First-principles data

According to HSE06+D3, a sheet of RhGaSe3 (P21/m) (2 layers) has an electron affinity of 4.42 eV. At the r²SCAN level, a vanadium atom occupying a Mg lattice site in antifluorite dimagnesium germanide (Fm-3m, #225) (site fraction 1/32) shows a lattice constant a of 6.353 Å, a mean distance from the doped site to its 4 nearest neighbours of 2.683 Å and a change in volume per atom of -0.616 %. At the HSE06 level, neutral Csᵢ in CrMgCs₂H₆ (P-3m1, #164) (30-atom simulation cell) (remark: doubtful) shows a computed widest gap near the Fermi level of 1.681 eV. According to GAM, Ru₃Ta (Pm-3m, #221) has a volume of 14.7 Å³ per atom. According to r2SCAN+SOC, the (100) ScSrP surface (P4/nmm, #129) (4.2 Å slab) has a density of states within about 0.2 eV of the Fermi level of 1.051 states/eV per atom. At the EAM (force field) level, Cu₃AgCo₂ (P3m1, #156) shows a shear modulus (Hill average) of 32.64 GPa, a Young's modulus (Hill average) of 90.08 GPa, an elastic constant C11 of 172.4 GPa, an elastic constant C12 of 114.0 GPa, an elastic constant C13 of 83.94 GPa and an elastic constant C33 of 218.3 GPa. According to GGA-PBEsol, the (110) ZnNiCoTi surface (F-43m, #216) (10.2 Å slab) has a surface energy of 2.11 J/m². According to GGA-PBEsol, Sn₂ZnGd (P4/nmm, #129) has a transverse speed of sound in a polycrystal of 2.162 km/s and an elastic Debye temperature of 252.7 K. At the HSE06 level, NbPd2 (Immm) shows a density of states within about 0.4 eV of the Fermi level of 0.502 states/eV per atom. At the LDA level, AsNbO4 (P-1) shows a mean electron mass of 2.22 electron masses. According to r²SCAN, the (10-10) Al₃RhCa₂ surface (P6₃/mmc, #194) (4.8 Å slab) has a work function of 2.93 eV. At the PET-OMAD-S (machine-learned potential) level, Hg2Mg4SSe5 (Cm) shows a shear modulus (Hill average) of 12.88 GPa, a Young's modulus (Hill average) of 35.44 GPa, a highest zone-centre vibration of the computed cell of 333.2 cm⁻¹, a Poisson's ratio (Hill average) of 0.376, a longitudinal speed of sound in a polycrystal of 3.651 km/s and a transverse speed of sound in a polycrystal of 1.629 km/s.